First-principles data

a shorted capacitor of polar (Pca21) Hf0.5Zr0.5O2 (111) between Ru(0001) electrodes, 6 cation planes thick, ordered alloy, hcp Ru strained to fit the film, abrupt single-domain model, polarization counted from cubic fluorite, with Nb in place of the metal of the electrode's first plane at its top interface, polarized away from the top interface / r2SCAN+rVV10 (remark: the same calculation in HSE06 missed its lab check) / φ_Bn at the interface where P points from the electrode into the film 0.97 eV / electron Schottky barrier height with polarization pointing toward the interface 2.01 eV / Schottky barrier for holes Φ_Bp (P away from the contact) 3.63 eV / p-type SBH (polarization into the interface) 2.59 eV